Simulation summary

Crystal	Space group	System	Method	Remark	Result
GaAs	P63/mmc	on the lattice of AlAs	r2SCAN-L	-	density of states within about 0.2 eV of the Fermi level 0.387 states/eV per atom; mean Fermi velocity 7.677 10⁵ m/s
Nb$_{8}$Mn	#139	-	AM05	-	density of states within about 0.2 eV of the Fermi level 1.201 states/eV per atom
FeRu$_{4}$In$_{5}$	#123	10 GPa	AM05	-	density of states within about 0.2 eV of the Fermi level 1.089 states/eV per atom; spin polarisation near the Fermi level -26.27 %; largest spin moment on one atom 1.965 μB
Hf$_{2}$InN	#166	under uniaxial strain of +2% in the [11$\bar{2}$0] direction, other dimensions fixed	WC	-	density of states within about 0.2 eV of the Fermi level 0.403 states/eV per atom
Sc$_{3}$Rh$_{2}$Pt	#123	under biaxial strain of -3% in the (001) plane	HSE06	doubtful: the k-mesh, or the interpolation on it, may be too coarse	density of states within about 0.2 eV of the Fermi level 0.387 states/eV per atom; energy relative to the unstrained cell 23.81 meV/atom; mean in-plane stress, positive in tension -0.708 GPa
PbLa$_{3}$Te$_{4}$	#65	-	HSE06	-	density of states within about 0.2 eV of the Fermi level 0.554 states/eV per atom
MgHfTiAg	#99	-	TM	-	density of states within about 0.2 eV of the Fermi level 0.531 states/eV per atom; mean Fermi velocity 3.640 10⁵ m/s
CoB	Pnma	+4.5% shear strain between [100] and [010]	PBEsol	doubtful: the average over energy may be far from the value at the Fermi level itself, and can even change the other way	density of states within about 0.2 eV of the Fermi level 0.185 states/eV per atom
Zr$_{4}$Ru$_{2}$NiGa	#166	-	OFR2	-	density of states within about 0.2 eV of the Fermi level 0.796 states/eV per atom
Au7Cu	Fmmm	-	TM	-	density of states within about 0.2 eV of the Fermi level 0.276 states/eV per atom
VWAl	#156	-	TPSS	-	density of states within about 0.2 eV of the Fermi level 0.451 states/eV per atom; mean Fermi velocity 3.964 10⁵ m/s
Cu$_{2}$Co$_{3}$PtAl$_{2}$	#47	lattice fixed to that of Ir$_{2}$Co$_{3}$PtAl$_{2}$	PBEsol	-	density of states within about 0.2 eV of the Fermi level 0.869 states/eV per atom; spin polarisation near the Fermi level -54.20 %; largest spin moment on one atom 1.493 μB
RuAg2Cu3	P3m1	-	WC	-	density of states within about 0.2 eV of the Fermi level 0.656 states/eV per atom; largest spin moment on one atom 0.404 μB
Ta$_{4}$Rh	#87	under biaxial strain of +1.5% in the (001) plane	PBEsol	-	density of states within about 0.2 eV of the Fermi level 0.725 states/eV per atom; energy relative to the unstrained cell 6.700 meV/atom; mean in-plane stress, positive in tension 4.322 GPa
Ir$_{2}$Rh$_{3}$Ag	#156	-0.75% [0001] uniaxial strain	SCAN+rVV10	-	density of states within about 0.2 eV of the Fermi level 1.077 states/eV per atom; energy relative to the unstrained cell 0.740 meV/atom; uniaxial stress, positive in tension -2.433 GPa
Au$_{2}$In$_{2}$Sb	#164	under biaxial strain of +1% in the (0001) plane	vdW-DF3-opt1	doubtful	density of states within about 0.2 eV of the Fermi level 0.406 states/eV per atom
CoB2PbO6	R-3	on the lattice of CoB2SnO6	PBEsol	doubtful: the cells may be in different spin or electronic states, so their differences needn't come from the stated change	density of states within about 0.2 eV of the Fermi level 0.421 states/eV per atom
RhNi$_{4}$	#139	under biaxial strain of -1% in the (001) plane	r2SCAN	-	density of states within about 0.2 eV of the Fermi level 1.103 states/eV per atom; spin polarisation near the Fermi level -69.20 %; largest spin moment on one atom 0.876 μB; orbital moment of the most magnetic element 0.057 μB; energy relative to the unstrained cell 2.055 meV/atom; mean in-plane stress, positive in tension -3.148 GPa
LaYFe2CGe2	Cm	+0.5% uniaxial strain along [100]	r2SCAN	-	density of states within about 0.2 eV of the Fermi level 0.502 states/eV per atom; energy relative to the unstrained cell 0.264 meV/atom; uniaxial stress, positive in tension 1.060 GPa
C$_{2}$Si$_{3}$	#74	1.5 GPa	AM05	doubtful	density of states within about 0.2 eV of the Fermi level 0.171 states/eV per atom
beta-MoGe2	I4/mmm	+2.4% biaxial strain in the (100) plane, other dimensions held	MS2	-	density of states within about 0.2 eV of the Fermi level 0.219 states/eV per atom; mean Fermi velocity 3.739 10⁵ m/s
Y$_{4}$N$_{3}$	#166	-	r2SCAN	-	density of states within about 0.2 eV of the Fermi level 0.236 states/eV per atom
SnSiAs2	I-42d	-	MS1	-	density of states within about 0.2 eV of the Fermi level 0.085 states/eV per atom
CsCuAs	#12	-	r2SCAN	-	density of states within about 0.2 eV of the Fermi level 0.622 states/eV per atom